First-principles data

| Compound | Space group | Case | Method | Remark | E_form [eV] |
|---|---|---|---|---|---|
| Si3 V5 | P6₃/mcm | neutral C interstitial (Cᵢ), supercell of 32 atoms, under vanadium-rich conditions | r2SCAN | doubtful: it includes the strain energy of another functional's geometry | -2.4 |
| Sn3GeO8 | Immm | neutral Sn vacancy (site 2 of 2), 24-atom cell, from the pure elements | r2SCAN | - | 12.1 |
| ordered Ga₀.₅Al₁.₅BN₃ | Cm | neutral Ga-on-Al antisite (GaAl) (site 1 of 3), 36-site supercell, all Δμ = 0 relative to the elemental phases | r2SCAN | doubtful: it includes the strain energy of another functional's geometry | 2.0 |
| I1 S1 Sb1 | Pnma | neutral S self-interstitial (Sᵢ), 24-site supercell, all Δμ = 0 relative to the elemental phases | LDA | doubtful: it includes the strain energy of another functional's geometry | 1.0 |
| Bi1 Ge1 Sc1 Te4 | - | neutral Te vacancy (VTe) (next to 3 Ge and 3 Sc) in a sheet, 28-site supercell, all Δμ = 0 relative to the elemental phases | PET-OMat-S (machine-learned potential) | - | 2.3 |
| cubic ZnS | - | neutral S vacancy (VS), supercell of 32 atoms, under zinc-rich conditions | LDA | doubtful: it includes the strain energy of another functional's geometry | 2.5 |
| Ga3 Pt1 Y1 | I4̄m2 | neutral Pt-on-Ga antisite (PtGa) (5-fold site), 25-site supercell, all Δμ = 0 relative to the elemental phases | PET-MAD-S 1.6 (machine-learned potential) | - | -0.7 |
| double perovskite Ba₂ZnWO₆ | - | neutral Zn-on-W antisite (ZnW), 40-site supercell, all Δμ = 0 relative to the elemental phases | r2SCAN | - | 11.1 |